Computed values

- 1T-PdTe2, pressurized to 1 GPa: MS2 (remark: doubtful: it includes the strain energy of another functional's geometry) enthalpy relative to the pyrite phase -53.27 meV per atom